amorphous Al₂O₃ surface bearing 7.2 OH groups per nm², reaction MoCl5 → MoCl4* + Cl* at a full inhibitor layer of hexafluoroacetylacetone (enol) (bound by Hhfac + OH* → C5HO2F6* + H2O; 2.7 per nm²), less one molecule per cell,, 1.11 nm² cell; optB88-vdW//r2SCAN+rVV10 (remark: not checked against measurements; in the adsorbed product the ligand only bridges to the surface; one patch of a glass that a learned potential made; the slab has a lower form); adsorbed-product state energy with respect to the isolated reactants -0.52 eV
CH2NCCH adsorbed on Ni/Si-terminated NiSi(111); optB88-vdW//rev-vdW-DF2 (remark: the same calculation in rev-vdW-DF2 missed its lab check on binding energies); harmonic-oscillator adsorption free energy at 10 Pa, 200 °C -2.08 eV; harmonic-oscillator adsorption free energy at 10 Pa, 300 °C -1.76 eV; harmonic-oscillator adsorption free energy at 10 Pa, 400 °C -1.45 eV
charge-compensated La-doped tetragonal ZrO₂ (P42/nmc) with La on 6.25% of cation sites and vacancies on 1.56% of O sites, clamped to the polar phase's (111) plane at -3% biaxial strain, in its own lowest orientation, one quasi-random Zr30La2O63 cell; r2SCAN+rVV10 (remark: this method missed its lab check; the tetragonal cell is distorted, and is tetragonal only on average; functionals disagree widely); average clamped static dielectric constant 38.2; static εzz at fixed strain, z along the film normal and the fourfold axis at about 55° to z 48.3; lowest principal clamped static permittivity ε^S 19.2; middle principal static relative permittivity at fixed strain 33.9; maximum principal value of the clamped static dielectric tensor (constant strain) 61.6
[SbCl₂(OH)₂]⁻ dissolved in water, seesaw, singlet; ωB97M-V/SMD//B3LYP-D4 with no outer waters; intrinsic atomic orbital (IAO) charge of the Sb atom 1.43 e; mean partial charge per chlorine ligand in the intrinsic atomic orbital basis -0.66 e; mean partial charge per coordinated hydroxide in the intrinsic atomic orbital basis -0.56 e; max q_IAO(H) 0.386 e
reaction Co(Me-amd)2* → Co(Me-amd)* + Me-amd* on Si-terminated CoSi2(111), Me-amd: N,N'-dimethylacetamidinate; rev-vdW-DF2 (remark: this method puts whole depositions too far uphill); reaction energy for separately adsorbed reactants and products -1.07 eV
tetragonal LuB₂C₂ (space group P4/mbm), r2SCAN structure; HSE06 + Boltzmann transport with a constant mean free path (remark: not checked against measurements); transverse ordinary magnetoresistance Δρ/ρ0 (three-axis mean, B × mean free path = 100 T·nm) 0.71 %; transverse ordinary magnetoresistance Δρ/ρ0 (three-axis mean, B × mean free path = 1000 T·nm) 19 %; three-axis-averaged longitudinal orbital magnetoresistance at Bλ = 100 T·nm 0.25 %; three-axis-averaged longitudinal orbital magnetoresistance at Bλ = 1000 T·nm 8.5 %
gas-phase reaction RuCpH(CO)2 → RuCp(CO)2 + H; PBE0-D3(BJ) (remark: not checked against measurements); bond dissociation enthalpy, ΔH_298 303.3 kJ/mol; entropy change of the reaction at 298 K and 1 bar 119 J/(mol K)
non-crystalline In–Ga–Zn oxide with [In]:[Ga]:[Zn] = 2:1:1, In atom (bonded to 6 O at 2.09 to 2.58 Å), defect-free, quenched sample 7; LAK on r2SCAN geometries (remark: such values missed their lab check, which had only other elements; a learned potential made the glass); ¹¹⁵In NQCC (C_Q) 138 MHz
amorphous In-Ga-Zn oxide (In:Ga:Zn = 1:3:2), Ga atom (neighbours O at 1.80, 1.85, 1.85 and 1.88 Å; nearest metal In at 3.03 Å; 2.51 Å from the defect) at interstitial H (charge 0; as H on metal; nearest metals Zn at 1.6 Å, Ga at 2.5 Å, Zn at 2.8 Å, Ga at 3.0 Å and In at 3.2 Å); LAK on r2SCAN geometries (remark: a learned potential made the glass; the structure isn't a minimum in HSE06; the isotropic part lacks core polarization; this form is never the stable one in HSE06); isotropic ⁶⁹Ga hyperfine interaction A_iso -22.1 MHz; smallest-magnitude principal value of the ⁶⁹Ga hyperfine tensor -21.4 MHz; principal ⁶⁹Ga hyperfine coupling constant of intermediate magnitude -22.3 MHz; largest-magnitude principal component of the gallium-69 hyperfine interaction -22.5 MHz
metal-to-metal interface of fcc Cu(111) with an interfacial Si dose of 7.5 × 10¹⁴ at/cm², listed from the bottom up, close-packed rows parallel, the two leads twinned; PBEsol + Landauer transport (remark: the same calculation in r2SCAN missed its lab check on sharp joins of pure metals; an idealized interface; a lower structure may exist); specific resistance 0.276 fΩ m²; electron reflection coefficient R (mean) 23.5 %; Landauer conductance per unit area 0.8524 ×10¹⁵ S/m²
Al(CH3)ClI adsorbed on Al-terminated Al3Ti(110); detailed balance with unit sticking on rev-vdW-DF2 (remark: this method missed its lab check on binding energies; some starts fell apart, so it may be short-lived); log10 of the rate constant for desorption in s⁻¹ at 200 °C -2.0; log10 of the rate constant for desorption in s⁻¹ at 300 °C 1.4; log10 of the rate constant for desorption in s⁻¹ at 400 °C 3.7
perovskite CaTiO3 with 1 La for Ca and 1 Ga for Ti in 8 formula units, one quasi-random cell, stress-free, space group P1, pseudocubic axes a ≤ b ≤ c; PBEsol on r2SCAN+rVV10 geometries (remark: not checked against measurements); mean Z*aa(Ti) 6.64 e; avg. Ti Born effective charge (BEC, bb component) 6.62 e; average Born effective charge of Ti along the c axis 6.61 e; mean Z*aa(Ga) 4.19 e; avg. Ga Born effective charge (BEC, bb component) 4.05 e; average Born effective charge of Ga along the c axis 4.18 e
an isolated pair of neutral Ne and Nb atoms, lowest electronic state found, relative to the separate atoms; scalar-relativistic ωB97M-V (remark: not checked against measurements); V(r = 0.2 Å) 7808.6 eV; V(r = 0.25 Å) 4873.3 eV; V(r = 0.3 Å) 3178.8 eV; V(r = 0.35 Å) 2166.0 eV; V(r = 0.4 Å) 1537.5 eV; V(r = 0.45 Å) 1128.1 eV
reaction BC* → B* + C* on Al/Sc-terminated Al3Sc(111); r2SCAN+rVV10//rev-vdW-DF2 (remark: not checked against measurements; the surface itself rearranges; an adsorbed atom has sunk below the surface); reaction energy for separately adsorbed reactants and products 0.48 eV
Si(100)-(2×1), with one H on each dimer atom, etch step H2O2(g) → H2O (near the surface, with no covalent bond to it) + O (on its neighbour Ge and a further Si), with the surface's Ge-Si parted (the first reaction of H2O2 near the Si-Ge back bond of (*Ge)(*Si)(*SiH)SiH; Ge in place of one of the site's Si neighbours), 1.18 nm² cell; transition-state theory on HSE06-D3(BJ)//r2SCAN+rVV10 (remark: r2SCAN+rVV10 missed its lab check on barriers; another bond may react more easily); log10 of the reaction rate per free site (s⁻¹) from the gas at 1 Torr and 25 °C -13.1; log10 of the reaction rate per free site (s⁻¹) from the gas at 1 Torr and 250 °C -6.5; log10 of the reaction rate per free site (s⁻¹) from the gas at 1 Torr and 600 °C -2.8; base-10 logarithm of the forward rate constant in s⁻¹ at 25 °C, with the adsorbed state as the initial state -6.8; base-10 logarithm of the forward rate constant in s⁻¹ at 250 °C, with the adsorbed state as the initial state 1.2
CHC/NiSi₂(111) adlayer system with Si termination, 1.15 nm² cell; optB88-vdW//rev-vdW-DF2 (remark: not checked against measurements; the surface itself rearranges; lies above a mixture of thinner and denser layers in rev-vdW-DF2); adlayer formation energy per adsorbate at 2.6/nm², with gaseous CH₄ and H₂ as reference states 3.51 eV; adlayer formation energy per adsorbate at 3.5/nm², with gaseous CH₄ and H₂ as reference states 3.47 eV; adlayer formation energy per adsorbate at 9.5/nm², with gaseous CH₄ and H₂ as reference states 3.68 eV